Calculated properties

Compound & Space group & Method & Result \\
\hline
monoclinic LiBe$_{2}$F$_{5}$ & #5 & DFT-r2SCAN & average volume per atom 11 Å^3/atom \\
trigonal Sn$_{2}$(BO$_{3}$)Br & #150 & DFT-HSE06 & computed minimum direct band gap 3.51 eV \\